At the r2SCAN+rVV10 level, a freestanding HfO$_{2}$ membrane with (001) faces and 8 cation layers, derived from the polar oIII polymorph (Pca2_1) (polar axis along c, uptake of 2 H$_{2}$O per face per 26 Å² cell, face polarity as cut) (remark: not checked against measurements; the film left that phase as it relaxed, and what it became depends on the search) shows an excess stress per surface in the direction of the 5.01 Å cell edge (positive values tensile) of -10.85 N/m, a half the slab's total excess 2D stress perpendicular to the 5.01 Å lattice vector (tensile positive) of -9.42 N/m and an absolute excess shear stress per surface along the 5.01 Å lattice vector of 0.04 N/m.